hybrid DFT (HSE06) predicts that triclinic Zn4Al3GaP4O4 (P1) (remark: doubtful: it includes the strain energy of another functional's geometry) has an enthalpy of mixing ΔH_mix from the Pca21 end members ZnGaPO and ZnAlPO of 0.286 meV/atom.